monoclinic MoW₅Ir₄Ni₂ in Cm was studied in DFT (r2SCAN), where its mean distance from Mo to its 12 nearest neighbours equals 2.725 Å and its mean distance from W to its 12 nearest neighbours equals 2.735 Å.